Simulation summary

## Ge1 Mn2, (10-10) surface slab, approx. thickness 14 Å, Ni instead of the outermost Mn
PBEsol results
magnetic moment: 1.20 μB/atom

## Co1 Mo1 Ni2, (001) surface slab, thickness ≈ 8 Å, indexed as {0001} in the underlying hexagonal cell, Ag substituted for the outermost Co
HSE06 results
theoretical band gap: 0.00 eV